Simulation summary

We ran WC on the neutral F interstitial in Ga5As4Sb [Cm, No. 8] (pure-element reservoirs, 30-atom supercell) (remark: doubtful: it includes the strain energy of another functional's geometry) and found that its formation energy is -2.22 eV.

We ran GGA-PBEsol on a neutral C vacancy (site 1 of 6) in SnSiC2 [P3m1, No. 156] (pure-element reservoirs, 36-atom supercell) and found that its formation energy is 2.82 eV.

We ran SevenNet-0 (machine-learned potential) on a neutral As vacancy (site 2 of 6) in GaAl3B2As6 [Cm, No. 8] (pure-element reservoirs, 36-atom supercell) and found that its formation energy is 2.05 eV.

When a neutral Mg vacancy in sellaite (magnesium fluoride) (in the magnesium-rich limit, using a cell of 24 atoms) is calculated with PBE+D3 (remark: doubtful: it includes the strain energy of another functional's geometry), the formation energy is 13.44 eV.